DFT results

* Y3Rh2Ag [P4/mmm], ε_biax = +1.5% in the (001) plane, all other strains zero: WC average in-plane normal stress (+ tensile, − compressive) 3.143 GPa
* GeSi3 [P-6m2], (0001) in-plane biaxial strain of -1%: r2SCAN-L energy relative to the unstrained structure 2.885 meV/atom, average in-plane normal stress (+ tensile, − compressive) -2.325 GPa
* KNa2CuO2 [I4/mmm]: HSE calculated minimum direct band gap 3.870 eV
* Si6SnC2Ge3 [Fmm2]: GGA-PBEsol bulk modulus B0 94 GPa
* OsSbS [P21/c], with the lattice vectors of FeSbS: r²SCAN calculated minimum direct band gap 1.747 eV; vs expt.: unstrained OsSbS (P21/c): band gap 1.2 eV (thermal gap, from data above 700 K, resistivity vs temperature)
* PbO2 [C2/m], [010] axis strained uniaxially by +1%: rev-vdW-DF2 calculated E_gap 0.00 eV; vs expt.: unstrained PbO2 (β, P42/mnm): optical gap 1.7 eV
* CaNiSi2 [R-3m]: r2SCAN+rVV10 formation energy per atom -0.61 eV atom⁻¹
* GeSb4STe6 [P-3m1]: HSE calculated minimum direct band gap 0.486 eV
* MgNi2In [P63/mmc]: HSE (remark: doubtful: it includes the strain energy of another functional's geometry) total energy with respect to the Fm-3m structure 67.60 meV/atom
* CuSiP2 [I-42d]: GGA-PBEsol average DOS within approximately ±0.2 eV of the Fermi level 0.529 states/eV per atom, second-order elastic constant C11 104.9 GPa, second-order elastic constant C12 114.7 GPa, second-order elastic constant C13 88.35 GPa, second-order elastic constant C33 138.7 GPa, second-order elastic constant C44 24.36 GPa
* Ba2SnPbO6 [C2/m], +2% uniaxial strain along [100], other dimensions held: PBEsol+D3(BJ) calculated E_gap 0.41 eV
* Ge2Si [P3m1], -2.25% biaxial strain in the (0001) plane, other dimensions held: DFT-LDA calculated minimum direct band gap 0.982 eV